According to r2SCAN+rVV10//rev-vdW-DF2, CH₂CHCCH(ads) → CHCHCCH(ads) + H(ads) on the Ru(10-11) surface (remark: not checked against measurements) has a reaction energy at infinite separation of the adsorbed species of -0.52 eV. According to optB88-vdW//r2SCAN+rVV10, the reaction MoCl5 → MoCl4* + Cl* at a full inhibitor layer of butylphosphonic acid (bound by BuPO3H2 → PC4H10O3* + ½ H2; 5.9 per nm²), less one molecule per cell, on clean Mo(110) surface (slab cell with a surface area of 1.54 nm²) (remark: not checked against measurements; a product has no bond to the surface, and might desorb; the inhibitors move aside, over an unknown barrier; the reference layer relaxed to a lower form) has a final-state energy with products adsorbed, relative to reactants at infinite separation of -1.76 eV.